Simulation summary

When rhombohedral RbBrF<sub>2</sub> (R-3m) is calculated with DFT-r2SCAN, the E<sub>f</sub> is -1.93 eV per atom. We ran PET-OMAD-S (machine-learned potential) on tetragonal Sn<sub>6</sub>Ge<sub>2</sub>TeSe<sub>7</sub> (I4/mmm) and found that its E<sub>f</sub> is -0.36 eV per atom. When Al4Co5 (I4/mmm) is calculated with optB88-vdW (remark: doubtful: it includes the strain energy of another functional's geometry), the E<sub>f</sub> is -0.30 eV per atom. When cubic LiAc<sub>2</sub>OsSe<sub>6</sub> (Fm-3m) is calculated with TPSS (remark: doubtful: it includes the strain energy of another functional's geometry), the E<sub>f</sub> is -1.06 eV per atom. We ran DFT-PBEsol on the cerium ruthenium phosphide CeRu2P2 (#139) and found that its E<sub>f</sub> is -1.05 eV per atom. When tetragonal VAu (P4/mmm) is calculated with DFT-r2SCAN (remark: not the ground state; doubtful), the E<sub>f</sub> is 0.06 eV per atom. When trigonal Zr<sub>2</sub>TiHfS<sub>8</sub> (P-3m1) is calculated with rev-vdW-DF2, the E<sub>f</sub> is -1.64 eV per atom. When Pt5Cu (Cmmm) is calculated with WC, the E<sub>f</sub> is -0.07 eV per atom.